## Sn2S3Se (space group C2/m), sheet, 1 layer
r2SCAN+D3(BJ) results
energy of cleavage: 0.28 J m-2

## Pt2 Ru1 Sc3, (10-10) thin film, film thickness ~12 Å, {211}-oriented with respect to the parent cubic axes
r2SCAN results
density of states within about 0.2 eV of the Fermi energy: 0.495 states/eV per atom